Computed values

compound, case, theory, remark, result
silicon vacancy (V_Si) in the vicinity of the Si(001)-HfO2 interface, "1.6 Å into the Si from interface 2, the lower (001) face of Si against HfO2, at a site bonded to 4 Si", TASK, one site in one model; the defect moves or rebonds away from this site; includes a wider rearrangement of the stack; not converged with the cell's size; the same calculation in HSE06 missed its lab check, energy of the +2/+1 charge transition level above the valence-band maximum of silicon 0.09 eV
"ordinary Si-Si bond with one extra N, near the interface of SiO2 with Si(001)", distance from interface 2 into the amorphous SiO2: 0.2 Å, r2SCAN meta-GGA, one site in one model; the defect moves or rebonds away from this site; the same calculation in HSE06 missed its lab check, energy of the +1/0 charge transition level above the valence-band maximum of silicon 0.33 eV
W-for-Si substitution near the Si4O5N2/Si(001) interface, "z = 1.4 Å into a-Si4O5N2 (z = 0 at interface 2), bonding neighbors: 1 N, 3 O", HISS, one site in one model; one charge is only metastable; includes a wider rearrangement of the stack; the same calculation in HSE06 missed its lab check, energy of the +2/+1 charge transition level above the valence-band maximum of silicon -0.69 eV
an N vacancy with added H and F near the interface of Si3N4 on Si(001), 0.1 Å into the Si from interface 1, r2SCAN meta-GGA, one site in one model; the same calculation in HSE06 missed its lab check, energy of the +1/0 charge transition level above the valence-band maximum of silicon 0.36 eV
interstitial H near the interfaces of HfO2 on an interfacial SiO2 layer on Si(110), "3.4 Å on the Si side of interface 1, the top Si(110) face under SiO2, coordinated by 2 Si at charge +1 and by 1 Si at charge -1", HSE06 hybrid DFT, one site in one model; a metastable level; this method missed its lab check, "energy of the +1/0 charge transition level above the valence-band maximum of silicon 0.89 eV; E_CBM(Si) − ε(+1/0) 0.24 eV; ε(+1/0) − E_VBM, a-SiO2 4.43 eV; trap level (+1/0) below E_C of a-SiO2 3.04 eV; ε(+1/0) − E_VBM, a-HfO2 3.75 eV; trap level (+1/0) below E_C of a-HfO2 1.81 eV"